Relaxed structures from a DFT study of these cases:
- C on Ga's site with added H near the interface of Al2O3 on GaN(0001)
- C on Ga's site near the interface of Al2O3 on GaN(0001)

They can include metastable forms and reference structures, such as a clean host or a free molecule. Learned potentials proposed many of the starting structures, and made any amorphous part.

A periodic cell (Al52CGa74H4N75O79, charge -1), relaxed in r2SCAN:
285
Lattice="11.4785 0 0 -0.4415 11.47 0 -0.3313 -0.3754 23.6772" pbc="T T T"
N 7.87 5.502 0.046
N 0.795 10.095 0.027
N 8.748 2.461 0.117
N 2.528 4.012 0.088
N 10.961 4.791 0.125
N 6.967 8.556 0.147
N 6.544 0.18 0.224
N 0.339 1.694 0.186
N 4.751 6.271 0.167
N 1.687 7.066 0.246
N 3.909 9.37 0.18
N 10.049 7.835 0.288
N 9.153 10.89 0.279
Ga 5.164 1.49 0.673
Ga 2.159 2.2 0.706
Ga 7.362 3.743 0.683
Ga 2.551 10.636 0.73
Ga 10.482 3.015 0.778
Ga 4.314 4.477 0.76
Ga 1.227 5.251 0.814
Ga 9.584 6.008 0.81
Ga 6.558 6.753 0.775
Ga 3.483 7.579 0.818
Ga 0.346 8.362 0.826
Ga 5.674 9.834 0.82
Ga 10.965 11.344 0.79
Ga 8.303 0.735 0.855
Ga 8.688 9.084 0.886
N 5.192 1.453 2.654
N 2.108 2.211 2.672
N 10.507 2.977 2.73
N 7.398 3.736 2.678
N 4.305 4.495 2.718
N 6.529 6.79 2.732
N 5.656 9.863 2.75
N 2.554 10.637 2.682
N 10.952 11.381 2.729
N 8.291 0.696 2.779
N 1.227 5.277 2.756
N 9.616 6.022 2.76
N 3.431 7.567 2.752
N 0.355 8.339 2.757
N 8.725 9.093 2.806
Ga 3.438 0.948 3.34
Ga 5.641 3.221 3.344
Ga 6.506 0.191 3.372
Ga 0.356 1.695 3.372
Ga 8.728 2.49 3.377
Ga 2.545 3.983 3.374
Ga 10.943 4.754 3.402
Ga 7.842 5.506 3.37
Ga 4.758 6.28 3.365
Ga 1.667 7.063 3.411
Ga 10.064 7.812 3.398
Ga 6.955 8.573 3.409
Ga 3.875 9.366 3.364
Ga 0.814 10.126 3.37
Ga 9.181 10.885 3.402
N 6.514 0.187 5.315
N 3.43 0.961 5.276
N 0.345 1.668 5.338
N 8.739 2.472 5.329
N 5.642 3.232 5.299
N 2.524 3.994 5.331
N 7.852 5.523 5.319
N 4.746 6.293 5.313
N 10.071 7.819 5.349
N 6.963 8.585 5.343
N 3.879 9.357 5.292
N 0.825 10.128 5.288
N 10.938 4.743 5.354
N 1.637 7.079 5.37
N 9.188 10.873 5.351
Ga 4.306 4.502 5.938
Ga 8.284 0.68 5.959
Ga 5.177 1.451 5.972
Ga 2.111 2.194 5.987
Ga 10.511 2.947 5.99
Ga 7.404 3.742 5.963
Ga 1.216 5.284 6.003
Ga 9.615 6.033 5.978
Ga 6.52 6.795 5.958
Ga 3.428 7.591 5.956
Ga 0.339 8.409 5.984
Ga 8.732 9.082 5.988
Ga 5.628 9.872 5.971
Ga 2.579 10.648 6.006
Ga -0.5 11.332 5.968
N 8.286 0.67 7.906
N 5.174 1.473 7.909
N 2.087 2.19 7.943
N 10.539 2.884 7.949
N 7.418 3.743 7.908
N 4.291 4.511 7.876
N 9.621 6.024 7.927
N 6.521 6.797 7.896
N 3.408 7.598 7.891
N 8.729 9.059 7.932
N 5.654 9.876 7.904
N 2.63 10.663 7.862
N -0.472 11.114 7.94
N 1.191 5.338 7.966
N 0.249 8.624 7.956
Ga 5.623 3.236 8.52
Ga 4.736 6.306 8.495
Ga 6.947 8.597 8.53
Ga 3.832 9.414 8.542
Ga 6.481 0.201 8.559
Ga 3.4 0.86 8.62
Ga 0.386 1.57 8.63
Ga 8.731 2.445 8.55
Ga 2.543 3.989 8.553
Ga 10.909 4.725 8.585
Ga 7.838 5.528 8.57
Ga 1.657 7.178 8.591
C 0.097 9.936 8.619
Ga 9.101 10.842 8.595
Ga 10.025 7.786 8.663
N 0.144 9.956 9.901
N 5.61 3.233 10.443
N 4.787 6.294 10.412
N 6.45 0.25 10.51
N 8.717 2.455 10.482
N 2.574 3.955 10.51
N 10.872 4.729 10.548
N 7.828 5.526 10.526
N 1.718 7.031 10.526
N 7.007 8.638 10.456
N 3.917 9.344 10.469
N 9.105 10.904 10.529
N 3.339 0.825 10.588
N 0.324 1.622 10.602
N 10.13 7.757 10.594
Ga 1.213 5.237 10.989
Ga 5.648 9.905 11.047
Ga 10.458 2.924 11.124
Ga 7.37 3.721 11.054
Ga 4.355 4.54 11.068
Ga 6.514 6.85 11.07
Ga 3.51 7.584 11.079
Ga 8.795 9.084 11.097
Ga 8.216 0.685 11.191
Ga 5.074 1.488 11.183
Ga 2.118 2.167 11.213
Ga -0.572 11.275 11.176
Ga 9.562 6.041 11.284
Ga 0.597 8.477 11.267
Ga 2.441 10.385 11.353
H 8.258 0.67 12.725
O 1.085 5.05 12.826
O 6.597 7.343 12.843
O 7.304 3.394 12.888
O 4.752 4.785 12.909
O 3.887 7.487 12.896
O 9.056 8.971 12.934
O 5.392 9.951 12.882
O 4.766 1.986 12.954
O -0.215 10.689 12.96
O 1.813 2.475 13.051
O 10.374 3.01 13.064
O 9.031 6.113 13.143
O 0.198 7.868 13.231
O 2.634 10.935 13.236
Al 5.592 3.34 13.74
Al 8.155 7.658 13.665
Al 0.483 3.608 13.773
Al 5.319 8.326 13.801
Al 8.718 2.906 13.872
Al 4.001 6.046 13.932
Al 0.814 6.391 13.935
Al 4.25 10.823 13.943
Al 10.585 9.212 14.013
Al 1.141 11.203 14.281
Al 2.821 2.461 14.537
O 8.612 1.342 14.758
O -0.314 5.237 14.819
O 2.4 6.203 14.774
Al 9.325 5.723 14.919
O 6.969 8.586 14.86
O 5.471 0.484 15.022
O 4.087 3.667 15.013
O 4.305 9.375 14.989
O 0.353 0.84 15.055
O 5.081 6.816 15.072
O 9.61 7.604 15.118
O 6.605 2.988 15.244
O 8.967 3.997 15.194
O 0.701 9.722 15.234
O 9.44 10.244 15.187
Al 10.107 0.504 15.339
O 2.933 0.882 15.365
O 1.312 3.204 15.367
Al 6.977 1.18 15.588
O 7.523 5.92 15.681
Al 7.966 9.623 15.928
Al 6.493 7.299 16.133
Al 7.456 4.206 16.306
Al 4.436 0.87 16.513
Al 2.393 6.493 16.52
O 7.231 11.076 16.531
Al 0.627 1.943 16.59
Al -0.167 5.01 16.61
Al 4.348 3.999 16.74
Al 4.058 9.148 16.67
O 10.332 1.379 16.84
O 2.545 8.231 16.833
Al 0.973 9.182 16.878
O 9.73 5.803 16.972
O 0.744 6.41 16.966
Al 9.619 7.594 17.013
O 7.971 8.275 17.099
O 6.126 1.426 17.212
O 3.833 2.42 17.337
O 5.927 4.536 17.398
O 3.246 5.252 17.44
O 5.312 8.037 17.357
O 10.779 8.888 17.427
O -0.076 3.505 17.514
O 3.952 10.753 17.454
O 8.502 3.794 17.785
Al 9.595 2.447 18.007
Al 7.147 0.355 18.058
O 1.473 1.375 18.088
O 1.555 9.879 18.482
O 8.497 1.175 18.738
Al 9.071 5.339 18.694
Al 3.359 2.357 19.027
O 9.704 7.219 19.005
Al 5.065 7.675 19.072
Al 10.262 9.288 19.108
Al 1.514 0 19.202
Al 5.908 4.649 19.218
O 5.899 10.789 19.238
O 2.137 3.681 19.346
Al 4.08 10.66 19.345
O -0.64 11.005 19.32
Al 0.311 3.446 19.383
Al 2.922 5.333 19.375
O 3.739 8.815 19.418
O 8.673 10.111 19.352
O 10.559 2.18 19.519
O 10.713 4.946 19.466
O 4.652 6.011 19.455
O 1.68 6.653 19.481
O 3.393 0.623 19.599
Al 1.934 8.458 19.646
Al 9.85 0.491 19.674
O 4.841 3.28 19.712
O 7.551 5.207 19.719
Al -0.189 6.661 19.806
O 6.495 8.089 19.94
Al 7.103 9.684 19.859
O 0.112 8.505 20.077
O 1.574 -0.262 21.136
O 0.542 3.611 21.318
O 3.043 5.137 21.31
O 3.974 10.63 21.315
O 9.314 0.624 21.411
O 6.738 2.084 21.364
O 3.404 2.297 21.544
O 2.036 8.669 21.467
Al 5.255 2.951 21.583
O 8.969 3.857 21.591
O 5.819 4.784 21.55
O 10.792 6.32 21.557
O 7.232 9.761 21.631
Al 3.163 0.466 21.671
Al 7.614 5.136 21.661
O 8.026 6.925 21.728
O 4.827 7.65 21.743
O 10.021 9.264 21.739
Al 0.469 9.604 21.756
Al 8.357 2.133 21.906
Al 2.235 3.648 21.88
Al 10.617 4.519 21.913
Al 6.631 8.07 21.889
Al 4.479 5.902 21.979
Al 3.663 9.012 22.005
Al 9.635 7.526 22.14
Al 8.756 10.475 22.139
H -0.013 1.305 22.842
H 6.252 -0.22 22.88
H 1.351 6.709 22.903
N 3.096 0.523 23.642
N 5.263 2.875 23.653

A periodic cell (Al52CGa74H4N75O79, charge +4, net moment 1 μB), relaxed in r2SCAN:
285
Lattice="11.4785 0 0 -0.4415 11.47 0 -0.3313 -0.3754 23.6772" pbc="T T T"
N 7.876 5.488 0.04
N 0.817 10.084 0.043
N 8.759 2.448 0.1
N 2.543 4.004 0.084
N 10.97 4.784 0.137
N 6.56 0.166 0.244
N 0.355 1.69 0.189
N 4.769 6.258 0.175
N 6.982 8.547 0.162
N 3.931 9.358 0.219
N 1.704 7.058 0.257
N 10.059 7.828 0.282
N 9.177 10.895 0.262
Ga 5.185 1.48 0.672
Ga 2.177 2.195 0.689
Ga 7.373 3.731 0.664
Ga 4.33 4.466 0.748
Ga 2.568 10.625 0.737
Ga 8.32 0.728 0.842
Ga 10.486 3.007 0.762
Ga 1.24 5.242 0.8
Ga 9.586 6.003 0.796
Ga 6.574 6.746 0.775
Ga 3.5 7.565 0.82
Ga 0.355 8.349 0.816
Ga 5.696 9.824 0.839
Ga 10.982 11.339 0.775
Ga 8.705 9.088 0.867
N 5.202 1.453 2.673
N 2.125 2.219 2.67
N 10.505 2.983 2.723
N 7.404 3.734 2.677
N 4.319 4.503 2.719
N 1.232 5.271 2.747
N 6.538 6.801 2.746
N 2.554 10.638 2.718
N 10.959 11.392 2.738
N 8.298 0.698 2.784
N 9.613 6.021 2.755
N 3.444 7.573 2.767
N 0.355 8.33 2.764
N 8.729 9.105 2.807
N 5.659 9.867 2.787
Ga 3.446 0.962 3.313
Ga 0.366 1.723 3.322
Ga 5.649 3.229 3.327
Ga 2.56 3.995 3.346
Ga 0.799 10.114 3.333
Ga 6.52 0.198 3.371
Ga 8.731 2.492 3.362
Ga 10.944 4.761 3.372
Ga 7.841 5.505 3.352
Ga 4.772 6.286 3.355
Ga 1.681 7.047 3.371
Ga 10.052 7.807 3.363
Ga 6.966 8.58 3.409
Ga 3.88 9.365 3.354
Ga 9.184 10.893 3.376
N 6.525 0.201 5.344
N 3.423 0.976 5.306
N 0.361 1.73 5.312
N 8.738 2.478 5.337
N 5.635 3.245 5.303
N 2.542 4.019 5.318
N 10.935 4.764 5.344
N 7.834 5.532 5.319
N 4.75 6.329 5.326
N 1.655 7.059 5.338
N 10.044 7.818 5.337
N 0.777 10.114 5.312
N 6.963 8.622 5.375
N 3.847 9.386 5.351
N 9.201 10.896 5.369
Ga -0.066 -0.047 5.843
Ga 2.525 10.675 5.831
Ga 5.192 1.474 5.942
Ga 7.4 3.751 5.94
Ga 4.316 4.534 5.914
Ga 9.594 6.03 5.946
Ga 6.525 6.82 5.947
Ga 3.412 7.589 5.947
Ga 0.327 8.326 5.888
Ga 8.298 0.695 5.97
Ga 2.112 2.254 5.958
Ga 10.499 2.983 5.961
Ga 1.214 5.278 5.967
Ga 8.745 9.105 5.976
Ga 5.62 9.896 5.967
N 8.356 0.641 7.948
N 5.15 1.458 7.909
N 2.108 2.298 7.936
N 10.514 2.943 7.94
N 7.397 3.738 7.902
N 4.31 4.571 7.869
N 9.573 6.012 7.912
N 6.526 6.863 7.907
N 3.356 7.634 7.921
N 0.283 8.246 7.908
N 5.522 9.92 7.937
N 2.209 10.774 7.946
N 0.236 -0.096 7.96
N 1.184 5.285 7.958
N 8.776 9.117 7.953
C 0.872 10.547 8.165
Ga 8.724 2.461 8.54
Ga 5.612 3.27 8.496
Ga 2.576 4.062 8.539
Ga 7.802 5.532 8.547
Ga 4.75 6.359 8.483
Ga 6.937 8.67 8.518
Ga 6.511 0.222 8.558
Ga 3.395 1.059 8.611
Ga 0.4 1.782 8.645
Ga 10.878 4.758 8.572
Ga 1.674 7.014 8.624
Ga 9.956 7.737 8.639
Ga 3.737 9.405 8.578
Ga 9.278 10.858 8.627
N 0.562 9.332 8.702
N 5.585 3.295 10.424
N 4.738 6.391 10.41
N 6.461 0.288 10.505
N 8.705 2.489 10.477
N 2.571 4.063 10.5
N 10.843 4.792 10.547
N 7.785 5.57 10.512
N 6.977 8.737 10.456
N 3.751 9.464 10.524
N 3.336 0.967 10.566
N 0.328 1.709 10.627
N 1.639 7.125 10.597
N 10.051 7.796 10.581
N 9.274 10.934 10.582
Ga 7.348 3.758 11.045
Ga 1.18 5.281 11.017
Ga 6.486 6.914 11.032
Ga 10.424 2.996 11.138
Ga 4.353 4.617 11.07
Ga 3.451 7.639 11.122
Ga 8.765 9.156 11.142
Ga 5.603 9.97 11.068
Ga 8.248 0.718 11.16
Ga 5.129 1.566 11.17
Ga 2.099 2.319 11.21
Ga 9.496 6.034 11.297
Ga 0.277 8.268 11.371
O 0.712 10.145 11.425
Ga 2.534 10.71 11.352
Ga -0.171 0.044 11.524
H 8.322 0.588 12.689
O 1.023 5.109 12.83
O 6.564 7.404 12.792
O 7.254 3.387 12.859
O 4.703 4.772 12.922
O 3.865 7.556 12.911
O 5.374 10.019 12.902
O 4.788 1.904 12.95
O 1.774 2.561 13.021
O 9.131 8.961 12.978
O 10.324 3.011 13.065
O 9.006 6.138 13.157
O 0.194 7.89 13.29
O 2.609 10.945 13.266
O -0.057 0.115 13.547
Al 8.102 7.654 13.632
Al 5.551 3.307 13.752
Al 0.399 3.69 13.78
Al 5.319 8.356 13.837
Al 8.641 2.9 13.876
Al 4.003 6.086 13.915
Al 0.815 6.387 14.018
Al 4.262 10.864 13.999
Al 10.476 8.956 14.342
Al 1.145 11.154 14.303
Al 2.731 2.502 14.512
O 8.574 1.285 14.708
O -0.355 5.224 14.816
O 2.425 6.188 14.762
O 6.993 8.538 14.847
Al 10.138 0.423 14.923
O 4.09 3.552 15.021
Al 9.287 5.701 14.96
O 5.097 6.832 15.041
O 4.342 9.426 15.027
O 5.227 0.61 15.155
O 6.63 2.932 15.203
O 8.965 3.966 15.182
O 9.655 7.56 15.192
O 0.596 9.733 15.232
O 9.405 10.196 15.242
O 1.292 3.29 15.324
O 2.19 0.973 15.392
Al 6.938 1.145 15.57
O 7.521 5.868 15.687
Al 7.928 9.576 15.966
Al 6.501 7.25 16.153
O 10.811 1.346 16.287
Al 7.471 4.127 16.325
O 7.012 10.971 16.39
Al 2.425 6.492 16.517
Al 0.992 2.005 16.634
Al -0.154 5.005 16.619
Al 4.353 3.959 16.749
Al 4.091 9.145 16.719
Al 4.665 0.882 16.833
O 0.741 6.448 16.843
O 2.561 8.245 16.764
Al 0.975 9.141 16.914
O 9.721 5.748 17.016
O 7.956 8.223 17.109
Al 9.611 7.543 17.169
O 6.286 1.459 17.293
O 3.815 2.356 17.34
O 5.949 4.455 17.389
O 3.247 5.213 17.401
O 5.318 7.994 17.354
O 10.782 8.879 17.418
O -0.002 3.456 17.467
O 4.027 10.74 17.533
Al 9.874 2.314 17.687
O 8.612 3.597 17.703
Al 7.29 0.256 18.003
O 1.59 1.417 18.234
O 8.841 0.935 18.257
O 1.598 9.85 18.466
Al 9.091 5.089 18.678
O 9.768 7.28 19.029
Al 3.307 2.318 19.087
Al 5.097 7.644 19.085
Al 10.311 9.254 19.143
Al 5.906 4.605 19.23
O 6.01 10.796 19.247
Al 1.583 -0.054 19.256
O 2.135 3.699 19.341
O -0.572 10.974 19.299
O 10.6 2.131 19.367
Al 0.324 3.422 19.413
O 10.755 4.929 19.412
Al 2.94 5.323 19.39
O 4.667 5.98 19.419
O 1.702 6.647 19.422
O 3.786 8.804 19.415
O 8.721 10.079 19.355
Al 4.188 10.632 19.449
Al 9.92 0.463 19.601
O 3.482 0.571 19.63
O 4.82 3.25 19.689
O 7.584 5.11 19.666
Al 1.984 8.441 19.671
Al -0.168 6.65 19.815
O 6.527 8.057 19.941
Al 7.165 9.637 19.879
O 0.178 8.498 20.107
O 1.631 -0.304 21.146
O 9.307 0.624 21.318
O 6.759 2.083 21.314
O 0.534 3.572 21.315
O 3.053 5.13 21.309
O 4.046 10.598 21.363
O 3.392 2.277 21.517
O 5.833 4.767 21.508
O 10.807 6.29 21.548
O 2.091 8.636 21.491
Al 5.265 2.929 21.561
O 8.996 3.84 21.573
Al 7.633 5.108 21.65
O 7.27 9.729 21.643
Al 3.206 0.439 21.692
O 8.042 6.891 21.716
O 4.856 7.624 21.748
O 10.054 9.251 21.733
Al 0.509 9.566 21.768
Al 8.369 2.12 21.886
Al 2.238 3.638 21.877
Al 10.63 4.503 21.939
Al 6.657 8.044 21.901
Al 4.496 5.881 21.988
Al 3.705 8.982 22.048
Al 9.65 7.51 22.125
Al 8.79 10.479 22.11
H 0.006 1.303 22.843
H 6.261 -0.25 22.899
H 1.379 6.707 22.913
N 5.275 2.859 23.639
N 3.119 0.51 23.658

A periodic cell (Al52CGa74H4N75O79, charge +2, net moment 1 μB), relaxed in r2SCAN:
285
Lattice="11.4785 0 0 -0.4415 11.47 0 -0.3313 -0.3754 23.6772" pbc="T T T"
N 7.878 5.487 0.03
N 0.817 10.081 0.035
N 8.76 2.445 0.096
N 2.543 4.002 0.08
N 10.971 4.78 0.129
N 6.562 0.165 0.234
N 0.355 1.685 0.182
N 4.769 6.257 0.17
N 1.704 7.057 0.25
N 6.983 8.545 0.155
N 3.932 9.357 0.214
N 10.06 7.827 0.277
N 9.179 10.892 0.258
Ga 5.187 1.478 0.674
Ga 2.175 2.191 0.695
Ga 7.375 3.73 0.668
Ga 4.33 4.464 0.75
Ga 2.567 10.623 0.744
Ga 8.322 0.724 0.847
Ga 10.49 3.003 0.767
Ga 1.24 5.242 0.803
Ga 9.589 6.001 0.798
Ga 6.575 6.744 0.778
Ga 3.499 7.564 0.826
Ga 0.356 8.348 0.823
Ga 5.696 9.824 0.842
Ga 10.985 11.335 0.785
Ga 8.705 9.086 0.872
N 5.205 1.455 2.66
N 2.125 2.217 2.662
N 10.51 2.979 2.718
N 7.405 3.735 2.667
N 4.32 4.502 2.709
N 1.233 5.272 2.741
N 9.614 6.019 2.746
N 6.539 6.8 2.737
N 2.553 10.638 2.708
N 10.966 11.384 2.734
N 8.302 0.696 2.778
N 3.443 7.574 2.762
N 0.354 8.331 2.759
N 8.728 9.106 2.8
N 5.658 9.867 2.778
Ga 3.448 0.961 3.321
Ga 0.368 1.713 3.34
Ga 5.65 3.23 3.33
Ga 6.522 0.197 3.376
Ga 8.734 2.491 3.366
Ga 2.56 3.993 3.35
Ga 10.945 4.759 3.38
Ga 7.843 5.506 3.359
Ga 4.771 6.287 3.359
Ga 1.678 7.05 3.383
Ga 10.051 7.808 3.37
Ga 6.964 8.582 3.413
Ga 3.877 9.37 3.368
Ga 0.807 10.11 3.367
Ga 9.193 10.892 3.392
N 6.527 0.204 5.337
N 3.435 0.986 5.286
N 0.365 1.716 5.31
N 8.739 2.481 5.328
N 5.642 3.254 5.294
N 2.544 4.021 5.309
N 10.933 4.764 5.341
N 7.833 5.536 5.315
N 4.75 6.328 5.316
N 1.65 7.06 5.335
N 10.027 7.816 5.324
N 3.848 9.391 5.338
N 0.797 10.095 5.325
N 6.955 8.622 5.365
N 9.21 10.895 5.363
Ga -0.048 -0.071 5.909
Ga 5.197 1.483 5.947
Ga 7.405 3.755 5.947
Ga 4.316 4.536 5.921
Ga 0.303 8.312 5.928
Ga 2.541 10.693 5.896
Ga 8.305 0.693 5.972
Ga 2.118 2.252 5.963
Ga 10.507 2.975 5.965
Ga 1.215 5.28 5.977
Ga 9.593 6.034 5.961
Ga 6.521 6.824 5.954
Ga 3.41 7.594 5.951
Ga 8.736 9.109 5.983
Ga 5.612 9.898 5.978
N 8.361 0.649 7.94
N 5.182 1.497 7.905
N 2.103 2.321 7.93
N 10.521 2.932 7.936
N 7.409 3.756 7.902
N 4.311 4.572 7.871
N 9.576 6.032 7.921
N 6.521 6.865 7.908
N 3.371 7.62 7.905
N 0.184 8.218 7.918
N 8.721 9.131 7.948
N 5.501 9.928 7.936
N 2.343 10.932 7.912
N -0.187 11.293 7.921
N 1.184 5.286 7.953
C 0.987 10.494 8.137
N 1.054 9.236 8.417
Ga 6.511 0.224 8.548
Ga 8.73 2.464 8.534
Ga 5.628 3.29 8.502
Ga 2.565 4.074 8.539
Ga 7.811 5.55 8.549
Ga 4.739 6.368 8.48
Ga 6.904 8.686 8.519
Ga 3.648 9.441 8.549
Ga 3.424 1.115 8.624
Ga 0.406 1.718 8.621
Ga 10.883 4.76 8.564
Ga 1.641 7.059 8.59
Ga 9.942 7.788 8.643
Ga 9.299 10.856 8.609
N 5.588 3.305 10.437
N 4.727 6.394 10.413
N 6.459 0.291 10.499
N 8.699 2.498 10.476
N 2.569 4.067 10.505
N 10.835 4.796 10.545
N 7.777 5.578 10.52
N 6.96 8.74 10.462
N 3.741 9.47 10.514
N 3.346 0.994 10.586
N 0.329 1.712 10.617
N 1.626 7.123 10.587
N 10.028 7.81 10.598
N 9.255 10.939 10.576
Ga 1.175 5.288 10.999
Ga 6.472 6.924 11.019
Ga 5.578 9.975 11.048
Ga 8.244 0.721 11.148
Ga 10.428 2.995 11.117
Ga 7.35 3.766 11.05
Ga 4.345 4.623 11.067
Ga 3.431 7.651 11.102
Ga 8.75 9.17 11.144
Ga 5.134 1.568 11.17
Ga 2.09 2.323 11.207
Ga 9.491 6.043 11.286
Ga 2.514 10.72 11.325
Ga 0.269 8.26 11.375
O 0.698 10.132 11.377
Ga 11.305 0.043 11.5
H 8.29 0.64 12.685
O 1.016 5.113 12.824
O 6.53 7.4 12.794
O 7.259 3.403 12.877
O 4.691 4.762 12.937
O 3.843 7.556 12.908
O 5.365 10.025 12.898
O 4.836 1.87 12.971
O 1.776 2.575 13.034
O 9.104 8.972 13.001
O 10.324 3.016 13.067
O 8.984 6.152 13.171
O 0.18 7.898 13.312
O 2.59 10.96 13.274
O -0.06 0.118 13.602
Al 8.069 7.661 13.609
Al 5.554 3.301 13.751
Al 0.398 3.692 13.765
Al 5.291 8.367 13.82
Al 8.655 2.897 13.867
Al 3.99 6.089 13.906
Al 0.807 6.39 14.004
Al 4.251 10.888 13.979
Al 10.463 8.958 14.345
Al 1.137 11.161 14.318
Al 2.709 2.51 14.531
O 8.573 1.293 14.733
O -0.363 5.236 14.816
O 2.411 6.183 14.768
Al 10.139 0.419 14.938
O 6.98 8.533 14.853
O 4.079 3.538 15.036
Al 9.277 5.711 14.952
O 5.074 6.834 15.048
O 4.324 9.438 15.018
O 5.224 0.601 15.173
O 6.612 2.933 15.224
O 8.956 3.971 15.182
O 9.666 7.56 15.224
O 1.266 3.298 15.339
O 0.602 9.737 15.256
O 9.4 10.193 15.272
O 2.181 0.984 15.422
Al 6.93 1.148 15.574
O 7.512 5.866 15.706
Al 7.919 9.568 15.969
Al 6.487 7.249 16.145
O 10.797 1.339 16.319
Al 7.47 4.125 16.326
O 7.004 10.965 16.397
Al 2.419 6.478 16.521
Al 0.98 2 16.644
Al -0.158 4.987 16.608
Al 4.082 9.141 16.703
Al 4.655 0.876 16.838
Al 4.357 3.949 16.755
O 2.554 8.232 16.778
O 0.748 6.407 16.894
Al 0.975 9.144 16.92
O 9.72 5.739 17.03
O 7.95 8.222 17.119
Al 9.609 7.538 17.166
O 6.276 1.452 17.306
O 3.814 2.351 17.361
O 5.949 4.448 17.402
O 3.256 5.208 17.409
O 5.311 7.999 17.353
O 10.789 8.866 17.436
O -0.014 3.45 17.483
O 4.02 10.729 17.536
Al 9.865 2.306 17.696
O 8.606 3.59 17.709
Al 7.282 0.247 18.004
O 8.827 0.932 18.273
O 1.577 1.42 18.253
O 1.6 9.85 18.475
Al 9.092 5.084 18.679
O 9.765 7.275 19.038
Al 3.309 2.317 19.107
Al 5.095 7.642 19.08
Al 5.909 4.605 19.238
Al 10.308 9.242 19.153
O 6.005 10.785 19.248
Al 1.579 -0.057 19.263
O 2.133 3.699 19.341
O -0.576 10.966 19.307
O 10.592 2.123 19.378
Al 0.321 3.412 19.412
O 10.748 4.918 19.43
Al 2.941 5.319 19.387
O 4.668 5.98 19.422
O 1.706 6.642 19.439
O 3.784 8.797 19.421
O 8.718 10.072 19.351
Al 4.182 10.623 19.447
Al 9.915 0.454 19.605
O 3.482 0.564 19.628
O 4.822 3.25 19.7
O 7.587 5.109 19.669
Al 1.984 8.436 19.675
Al -0.167 6.642 19.813
O 6.526 8.049 19.936
Al 7.165 9.627 19.874
O 0.181 8.492 20.111
O 1.63 -0.307 21.147
O 9.302 0.616 21.318
O 6.762 2.083 21.307
O 0.535 3.565 21.314
O 3.058 5.123 21.308
O 4.045 10.594 21.36
O 3.383 2.271 21.502
O 5.836 4.769 21.503
O 10.811 6.288 21.548
O 2.093 8.636 21.491
Al 5.27 2.929 21.568
O 8.997 3.836 21.57
O 7.269 9.724 21.636
Al 3.205 0.434 21.698
Al 7.636 5.107 21.657
O 8.045 6.891 21.71
O 4.856 7.622 21.743
O 10.049 9.248 21.721
Al 0.509 9.562 21.772
Al 8.37 2.118 21.888
Al 2.237 3.635 21.88
Al 10.631 4.5 21.935
Al 6.657 8.04 21.903
Al 4.497 5.88 21.99
Al 9.652 7.507 22.125
Al 3.707 8.98 22.05
Al 8.788 10.473 22.113
H 0.007 1.296 22.837
H 6.265 -0.251 22.891
H 1.378 6.707 22.907
N 5.275 2.858 23.626
N 3.119 0.508 23.651
